Compound  Symmetry  experimental value  Theory  Remark  Result
type-I clathrate Sn  -  Sn (β, I41/amd): bulk modulus = 58.2 GPa (293 K)  r²SCAN  -  bulk modulus 37 GPa
PSe3Sn4  I4/mmm  -  r2SCAN+rVV10  metallic, and in good metals electrons carry most of the heat  bulk over shear modulus 2.22; longitudinal sound speed 3.99 km/s; transverse sound speed 2.12 km/s; mean sound speed 2.37 km/s; Debye temperature 240 K; minimum lattice thermal conductivity 0.53 W/(m K)
CsF8H2Ru  C2/m  -  r²SCAN  -  nearest neighbours (H–F) 0.95 Å; nearest neighbours (Ru–F) 1.86 Å; nearest neighbours (Cs–F) 3.08 Å
Ni3Pu  R-3m  -  r²SCAN  -  states at Fermi level with spin-orbit coupling 1.12 per eV per atom
NiPd5Zn6  Cmmm  -  r²SCAN  -  absorption of a small sphere in water (400 to 700 nm) 24 μm²/μm³; absorption of a small sphere in water (700 to 1350 nm) 5.2 μm²/μm³
Ba2GePt6Sb  R-3m  -  r²SCAN  -  states at Fermi level with spin-orbit coupling 0.40 per eV per atom
CdBi2  I4122  -  r2SCAN+rVV10  -  plasma frequency 0.96 eV; rms Fermi velocity 3.93 ×10⁵ m/s; resistivity times mean free path 258 ×10⁻¹⁶ Ω m²; lowest plasma frequency 0.90 eV; highest plasma frequency 1.09 eV; resistivity times mean free path along best axis 243 ×10⁻¹⁶ Ω m²
CaPd4Sn2  I4/mcm  -  r²SCAN  -  nearest neighbours (Pd–Sn) 2.66 Å; nearest neighbours (Ca–Pd) 3.14 Å